AlGaHfMoO$_8$ (space group #8), under biaxial strain of -1.2% in the (010) plane by r²SCAN => energy relative to the unstrained cell 4.144 meV/atom, mean in-plane stress, positive in tension -4.362 GPa
wurtzite gallium nitride, under biaxial strain of -1% in the (0001) plane by r²SCAN => energy relative to the unstrained cell 3.278 meV/atom, mean in-plane stress, positive in tension -4.690 GPa
O$_6$Si$_2$Zr (space group #21), under +3% shear between [001] and [100] by CHGNet 0.3.0 (machine-learned potential) => energy relative to the unstrained cell 0.963 meV/atom, shear stress 0.621 GPa
Al$_2$CS (space group #160), under biaxial strain of -1% in the (0001) plane by GGA-PBE => energy relative to the unstrained cell 2.723 meV/atom, mean in-plane stress, positive in tension -2.783 GPa
CaCdF$_4$ (space group #123), under biaxial strain of +1.6% in the (100) plane by PET-OMAD-S+D3(BJ) (machine-learned potential) => energy relative to the unstrained cell 2.889 meV/atom, mean in-plane stress, positive in tension 2.194 GPa
GaIn$_2$P$_3$ (space group #44), under +2.25% shear between [010] and [100] by GGA-PBEsol => energy relative to the unstrained cell 0.921 meV/atom, shear stress 0.555 GPa
GeSi3C3Sn (space group Cm), +2% uniaxial strain along [100] by GGA-PBEsol => energy relative to the unstrained cell 4.298 meV/atom, uniaxial stress, positive in tension 5.026 GPa
IrRe$_3$ (space group #139), +2% biaxial strain in (001), no Poisson relaxation by MACE-MPA-0 (machine-learned potential) => energy relative to the unstrained cell 26.14 meV/atom, mean in-plane stress, positive in tension 13.47 GPa
TiSi (space group Cmmm), +2% uniaxial strain along [100] by GGA-PBE (remark: doubtful) => energy relative to the unstrained cell 1.507 meV/atom
As$_2$Ga$_3$P (space group #156), under +2.25% shear between [1-100] and [0001] by GFN1-xTB (tight binding) => energy relative to the unstrained cell 1.033 meV/atom, shear stress 0.640 GPa
Al$_3$As$_2$P (space group #156), under biaxial strain of +0.5% in the (11-20) plane by PET-MAD-S 1.6 (machine-learned potential) => energy relative to the unstrained cell 0.565 meV/atom, mean in-plane stress, positive in tension 0.786 GPa
cubic CsPbF3 (space group Pm-3m), +1% uniaxial strain along [111] by PBE+D3(BJ) => energy relative to the unstrained cell 0.221 meV/atom, uniaxial stress, positive in tension 0.298 GPa
AlCu$_2$GaO$_4$ (space group #164), +3% biaxial strain in (0001), no Poisson relaxation by GGA-PBEsol => energy relative to the unstrained cell 18.24 meV/atom, mean in-plane stress, positive in tension 9.396 GPa
KHF$_2$ (potassium bifluoride) (space group #140), +1.5% strain along [100], no Poisson relaxation by LDA => energy relative to the unstrained cell 0.150 meV/atom, uniaxial stress, positive in tension 0.995 GPa
Fe6PtPd5 (space group P4/mmm), -2.4% uniaxial strain along [100], other dimensions held by MACE-MPA-0 (machine-learned potential) => energy relative to the unstrained cell 8.351 meV/atom, uniaxial stress, positive in tension -8.207 GPa
SnSi7C8 (space group P3m1), -1.5% uniaxial strain along [11-20] by SevenNet-l3i5 (machine-learned potential) => energy relative to the unstrained cell 2.426 meV/atom, uniaxial stress, positive in tension -4.611 GPa